Calculated properties

1. Ti2Cu3Ga in P2/m: GGA-PBEsol (remark: doubtful: it relaxed to a cell whose proportions differ from the given one's by over 8%) density of states within about 0.4 eV of the Fermi level 0.955 states/eV per atom, spin polarisation near the Fermi level 6.33 %, largest spin moment on one atom 0.592 μB
2. ordered ScTe0.5Se0.5 in P-6m2: PET-OMat-S (machine-learned potential) lowest optical phonon at the zone centre (negative if imaginary) 127.5 cm⁻¹
3. BiSb5SeTe8 in Cm: HSE06+D3 mean spacing of the layers 10.30 Å
4. CrMn2Si in Fm-3m: SevenNet-l3i5 (machine-learned potential) formation energy -0.38 eV per atom
5. MoReSe4 in Pmmn: rVV10 (remark: without LO-TO splitting) highest zone-center phonon frequency 290 cm⁻¹
6. G-phase MnAl12, Zn atom occupying an Al lattice site, substituted fraction x = 1/24: r²SCAN substitution energy 0.21 eV
7. NbMoSn4 in I4/mcm, Sb atom occupying a Sn lattice site, substituted fraction x = 1/16: r²SCAN density of states within about 0.4 eV of the Fermi level 0.553 states/eV per atom
8. Sc2Ni3Si in P63/mmc: TM density of states within about 0.4 eV of the Fermi level 0.604 states/eV per atom
9. TaRh2Zn in I4/mmm, (100) surface, 10.2-Å-thick slab: r²SCAN+SOC surface energy 2.55 J/m²
10. ordered In0.75Al0.25N in P3m1, Sn atom occupying an In lattice site (site 1 of 6), substituted fraction x = 1/18: r²SCAN lattice constant a 3.435 Å, lattice constant c 22.39 Å, mean distance from the doped site to its 4 nearest neighbours 2.074 Å, change in volume per atom 0.159 %
11. ordered Sn0.125Ge0.75Si0.125 in I-4: HSE12 calculated band gap 0.88 eV
12. Al4Zr2C5 in R-3m, La atom occupying a Zr lattice site, substituted fraction x = 1/8: MS1 density of states within about 0.4 eV of the Fermi level 0.185 states/eV per atom
13. Mg3La3Pd2In in P-62m, (10-10) surface, 19.6-Å-thick slab: r²SCAN+SOC work function 2.78 eV
14. InSb3S2Te4 in P1: vdW-DF calculated band gap 0.32 eV
15. TiW3 in Fm-3m: PET-OMAD-S (machine-learned potential) formation energy -0.06 eV per atom
16. ordered Mg0.5Cd0.25Zn0.25S in Cm, (010) surface, 6.0-Å-thick slab: HSE calculated band gap 3.80 eV
17. Ru2CoNi in R-3m, (11-20) surface, 3.9 Å film: r²SCAN density of states within about 0.2 eV of the Fermi level 1.097 states/eV per atom, spin polarisation near the Fermi level -29.13 %, largest spin moment on one atom 2.103 μB
18. B2 cobalt monoaluminide in Pm-3m, Cu atom occupying a Co lattice site, substituted fraction x = 1/16: MS-B86bl (remark: doubtful: it includes the strain energy of another functional's geometry) substitution energy 1.22 eV
19. ordered WS1.5Te0.5 in P2/m, sheet, thickness 1 layer: rev-vdW-DF2 cleavage energy 0.43 J/m²
20. BaHfAsPO8 in Cm: mBEEF (remark: doubtful) mean electron effective mass 1.65 electron masses
21. AlGa4NP4 in Cm: GGA-PBEsol volume 18.0 Å³ per atom
22. Ag2SeO4 in Fddd, (001) surface, 9.4 Å film: r²SCAN+D3(BJ) ionization potential 6.58 eV
23. ordered Sc3PTe1.5S0.5 in P-1, Se atom occupying a P lattice site, substituted fraction x = 1/6: SG4 density of states within about 0.4 eV of the Fermi level 0.443 states/eV per atom
24. TaSn2Pt2Se10 in P-3m1, neutral F at an interstitial site, vs. pure elements, 45 atoms/cell: r²SCAN+D3(BJ) formation energy -2.73 eV